PtNiTe2 (R3m, No. 160) by HSE06 => calculated E_gap 0.0 eV
Pt4SrBa2Sb3 (P-4m2, No. 115), 121Sb Mössbauer parameters by r2SCAN+rVV10 => average Mössbauer isomer shift (IS) referenced to InSb 1.33 mm/s
TaCuAu2 (P4mm) by r²SCAN => plasma frequency ωp 5.86 eV, root-mean-square Fermi velocity 5.79 ×10⁵ m/s, electrical resistivity times electron MFP 9.28 ×10⁻¹⁶ Ω m², minimum unscreened plasma frequency 4.25 eV, maximum Drude plasma frequency 6.52 eV, best-axis ρλ 7.74 ×10⁻¹⁶ Ω m²
PaCrCd4O8 (R3m, No. 160) by r2SCAN+U => electron band mass 0.45 m_0
Mn3CoN4 (I-42m, No. 121) by r²SCAN => position of the reflectivity dip 630 nm, reflectance at the local minimum of the reflection spectrum 43 %
Y6MnTe2 (P-62m) by r2SCAN+rVV10 => elastic modulus c11 101 GPa, elastic modulus c12 44.5 GPa, elastic modulus c13 36.9 GPa, elastic modulus c33 80.2 GPa, elastic modulus c44 46.3 GPa
C16H19N2Sb (P-1, No. 2) by r2SCAN+rVV10 => N–H nearest-neighbor distance 1.01 Å, H–C nearest-neighbor distance 1.08 Å, N–C nearest-neighbor distance 1.38 Å, nearest-neighbour C–C distance 1.39 Å, N–Sb nearest-neighbor distance 2.04 Å
InPd2Sr6 (Immm, No. 71) by r²SCAN => net magnetic moment μ 0.1 μ_B/atom